Computed values

Calculations on a (010) slab of Ge1 O4 Si1 [Cmmm] (6.1 Å thick film) with HSE03 yield a VBM depth below vacuum of 9.06 eV.
Calculations on a (11-20) slab of Mg1 Te2 Zn1 [P3m1] (6.7 Å thick film) with r²SCAN+rVV10 yield a VBM depth below vacuum of 5.89 eV.
Calculations on a sheet of SnO with DFT (r2SCAN) yield a VBM depth below vacuum of 5.77 eV.
With DFT (r2SCAN), we obtain for a (11-20) slab of As4 In5 N1 [R3m] (8.5 Å thick film) a VBM depth below vacuum of 5.27 eV.
Calculations on a sheet of gray As [R-3m] (1 layer) with PBEsol+D3(BJ) yield a VBM depth below vacuum of 5.21 eV.
With DFT-PBEsol, we obtain for a (11-20) slab of CdAs2O6 (cadmium metaarsenate) [P-31m] (9.8 Å thick film) a VBM depth below vacuum of 7.67 eV.
With DFT-PBEsol, we obtain for a (100) slab of Ge1 Li2 Pb1 S4 [I-42m] (16.2 Å thick film) a VBM depth below vacuum of 6.19 eV.
With PBE+D3(BJ), we obtain for the (101) surface of NaGaSe2 [I4/mcm] (9.9 Å film) a VBM depth below vacuum of 5.37 eV.
Calculations on a slab cut parallel to the (110) plane of S1 Se1 Sn1 (approximately 8 Å thick, {100} in cubic notation) with DFT-PBE yield a VBM depth below vacuum of 5.91 eV.
With DFT-PBE, we obtain for the (11-20) surface of Ga3Al2Sb5 [R3m] (4.4 Å film) a VBM depth below vacuum of 4.94 eV.
With DFT-PBE, we obtain for a (11-20) slab of As1 Ga4 P2 Sb1 [R3m] (10.2 Å thick film) a VBM depth below vacuum of 4.84 eV.
With DFT-PBE, we obtain for the (11-20) surface of InBP2 [R3m] (5.5 Å film) a VBM depth below vacuum of 4.21 eV.
With HSE06@PBE, we obtain for a (001) slab of tetragonal barium tungstate (12.9 Å thick film) a VBM depth below vacuum of 8.15 eV.
With DFT (r2SCAN), we obtain for a (001) slab of HfTe2 (hafnium ditelluride) [Fd-3m] (8.4 Å thick film) a VBM depth below vacuum of 5.22 eV.
With PBE+D3(BJ), we obtain for an atomically thin sheet of Hf1 Se8 Sn3 [P2/m] (1 monolayer) a VBM depth below vacuum of 5.79 eV.
With hybrid DFT (HSE06), we obtain for a (110) slab of GeSe2 (germanium diselenide) [I-42d] (10.7 Å thick film) a VBM depth below vacuum of 6.81 eV.
With DFT (r2SCAN), we obtain for a neutral S-on-Zr antisite in a sheet of ZrS2 (36-atom cell) (remark: doubtful) a VBM depth below vacuum of 6.65 eV.
With HSE06@PBE, we obtain for a sheet of Bi3SbTe6 [Pm] (1 layer) a VBM depth below vacuum of 5.46 eV.
With hybrid DFT (HSE06), we obtain for the (11-20) surface of In2Ga2AlSb5 [R3m] (9.0 Å film) a VBM depth below vacuum of 4.97 eV.
With RPBE, we obtain for a (110) slab of 3C-aluminum nitride (6.2 Å thick film) a VBM depth below vacuum of 5.63 eV. Measurements on AlN (P63mc) find an ionisation energy of 9.5 eV (air-exposed epitaxial film, unchanged after sputter and anneal, synchrotron ARUPS).
With DFT-PBEsol, we obtain for a (100) slab of Bi1 Ta1 Te4 [Pmn21] (5.8 Å thick film) a VBM depth below vacuum of 4.79 eV.
With DFT-PBE, we obtain for a (11-20) slab of ZnSiN2 (zinc silicon nitride) [R3m] (4.6 Å thick film) a VBM depth below vacuum of 5.54 eV.
With HSE06@PBE, we obtain for a (100) slab of theta-aluminum oxide (5.7 Å thick film) a VBM depth below vacuum of 8.33 eV.
Calculations on a (11-20) slab of Al1 N2 Sc1 [P3m1] (8.3 Å thick film) with DFT-PBE yield a VBM depth below vacuum of 4.27 eV.
With DFT (LDA), we obtain for an atomically thin sheet of Ge1 Sb4 Se8 Sn1 [C2/m] (2L) a VBM depth below vacuum of 5.47 eV.
Calculations on a (11-20) slab of C2 P1 Ta1 [R3m] (6.1 Å thick film) with r²SCAN+SOC yield a VBM depth below vacuum of 4.05 eV.
With revPBE, we obtain for a (010) slab of Sb4 Se3 Te3 [C2/m] (8.3 Å thick film) a VBM depth below vacuum of 4.96 eV.
Calculations on the (11-20) surface of SnGe2SeTe2 [P3m1] (6.4 Å film) with rSCAN (remark: doubtful: the cell's symmetry or starting geometry may have kept it from a lower structure) yield a VBM depth below vacuum of 5.03 eV.
With PBEsol+D3, we obtain for an atomically thin sheet of AlOCl (aluminium oxychloride) [Pmmn] (2L) a VBM depth below vacuum of 7.77 eV.
With hybrid DFT (HSE06), we obtain for a (001) slab of rock-salt lead(II) sulfide (8.8 Å thick film) a VBM depth below vacuum of 4.61 eV. In the lab, PbS (Fm-3m) shows an ionisation energy of 5 eV (photoemission threshold).
Calculations on an atomically thin sheet of Bi4 S5 Te1 with DFT-PBEsol yield a VBM depth below vacuum of 6.40 eV.
Calculations on a (001) slab of CaC2-type barium peroxide (13.5 Å thick film) with optB86b-vdW yield a VBM depth below vacuum of 4.58 eV.